Computed values

crystal	symmetry	case	experiment	theory	remark	result
Mg2SiO4	Cmc21	Cu_Si defect, 1 out of 6	undoped Mg2SiO4 (forsterite, olivine, Pnma): band gap = 8.8 eV (approximate)	HSEsol	doubtful: the cell isn't fully relaxed	theoretical largest eigenvalue gap in the neighborhood of the Fermi level 4.617 eV; theoretical HOMO-LUMO energy gap ΔEHL 1.578 eV; cell spin magnetic moment 1 μ_B; maximum site-projected spin moment 0.525 μ_B
Cu3Ag	-	(110) slab, t_film ≈ 8 Å, surface ∥ parent {100}_cubic	-	DFT-r2SCAN	doubtful	workfunction 4.40 eV
PtZr2Ge	P21/m	(100) facet, 10.2 Å thick layer	-	HISS	-	theoretical bandgap energy 0.00 eV
Ta3B2	P4/mbm	-	-	DFT-HSE06	-	electronic density of states near the Fermi level (within about 0.4 eV) 0.222 states/eV per atom